First-principles data

Si(001)-(2×1) slab with the remaining surface sites passivated by chlorine, band of the Si-Se stretch of SeH bonded to Si (mixed with the motion of the slab's own bonds; one mode per cell) at the reacting site after the step H2Se(g) → SeH* + H* (at the two atoms of one dimer (bare Si and bare Si)), supercell cross-section 2.4 nm² by PBEsol (remark: the product may have lower forms) → wave number (harmonic) 431 cm^-1
OH-terminated α-cristobalite SiO2(101) with 4.9 single Si-OH groups per nm², band of the N-C stretch of CH2 bonded to C and N (mixed with the rock of CH3 bonded to C; the lower in wavenumber of 2 such; one mode per cell) at the reacting site after the step O-H* + Hf(NEtMe)4 → O-Hf(NEtMe)3* + HNEtMe, supercell cross-section 1.6 nm² by rev-vdW-DF2 (remark: such values missed their lab check in r2SCAN+rVV10; the product may have lower forms) → wave number (harmonic) 840 cm^-1
β-silicon nitride, Si-site B, charge -1, Cs symmetry, local vibrational mode: the 3rd highest of 3, mostly of atoms other than the defect's B, in a phonon gap by RPBE at r2SCAN's lattice (remark: its lab check passed, but had no case like this; may lie within the host's longitudinal optical band) → wave number within the harmonic approximation 792 cm^-1
dimerized Ge(100) slab (2×1 reconstruction, one terminal H per dimer atom), gain peak (mostly the antisymmetric C-H stretch of CH3 bonded to N; the higher in wavenumber of 2 such) in the infrared difference spectrum (after less before, reacting groups only, field normal to the surface, 20 cm-1 line width) of the step Ge-H* + Hf(NMe2)4 → Ge-Hf(NMe2)3* + HNMe2, supercell cross-section 1.3 nm² by r2SCAN+rVV10 (remark: the product may have lower forms) → wave number (harmonic) 3078 cm^-1
wurtzite gallium nitride in P63mc, N-site P adjacent to interstitial H, charge +1, Cs symmetry, local vibrational mode: the highest of 6 found about its light atoms, mainly a stretch of N-H by r2SCAN (remark: the structure may be metastable in r2SCAN) → wave number within the harmonic approximation 3300 cm^-1, harmonic wavenumber with deuterium substituted for the hydrogen atom of the defect 2406 cm^-1, harmonic wavenumber after ¹⁴N → ¹⁵N isotope substitution at an N site 1.02 Å from the defect H atom 3293 cm^-1